Calculations on AgCuAlInS4 [I-4] with MACE-MPA-0 (machine-learned potential) yield an elastic constant C44 of 28.36 GPa, a Poisson's ratio (Hill average) of 0.353, a longitudinal speed of sound in a polycrystal of 4.647 km/s, a transverse speed of sound in a polycrystal of 2.213 km/s and an elastic Debye temperature of 265.3 K.
With DFT-r2SCAN, we obtain for ScIrAl [P-62m] a lowest optical phonon at the zone centre (negative if imaginary) of 80.90 cm⁻¹.